Simulation summary

ZrCo2Zn (I4/mmm, #139), at the lattice parameters of VCo2Zn / DFT-r2SCAN / magnetic moment per atom 0.0 Bohr magnetons per atom
BaCu3O4 (Cmmm), +4.5% uniaxial strain along [001] / DFT (LDA) / magnetic moment per atom 0.0 Bohr magnetons per atom
Ti2MnFePt4 (Cmmm, #65) / PBEsol+SOC / magnetic moment per atom 0.7 Bohr magnetons per atom
CeAg2In Heusler compound / DFT-PBEsol / magnetic moment per atom 0.2 Bohr magnetons per atom
L12 AuNi3 / HISS / magnetic moment per atom 0.6 Bohr magnetons per atom [lab value: Ni0.75Au0.25 (alloy, Fm-3m): saturation moment per atom = 0.32 μB (quenched solid solution, from saturation magnetisation extrapolated to 0 K)]
AgMn2GaTe4 (I-42m, #121), at the lattice parameters of AgMn2InTe4 / DFT-PBEsol / magnetic moment per atom 0.0 Bohr magnetons per atom
Na3MnH6 (R-3, #148), -1.2% (11-20) biaxial strain / HSEsol / magnetic moment per atom 0.2 Bohr magnetons per atom
CoB (P-6m2, #187), at the lattice parameters of RuB / SCAN / magnetic moment per atom 0.5 Bohr magnetons per atom
MnRh2Al3 (P4/mmm), +1.5% biaxial strain in the (001) plane, other dimensions held / DFT-PBEsol / magnetic moment per atom 0.3 Bohr magnetons per atom
Ti3Rh (Fm-3m, #225) / DFT-HSE06 (remark: not the ground state; doubtful: the cells may be in different spin or electronic states, so their differences needn't come from the stated change) / magnetic moment per atom 0.8 Bohr magnetons per atom
VPbO2 (R-3m, #166), +1% uniaxial strain parallel to [11-20] / PBEsol+SOC / magnetic moment per atom 0.4 Bohr magnetons per atom
VMoSSe3 (P3m1, #156) / LAK / magnetic moment per atom 0.2 Bohr magnetons per atom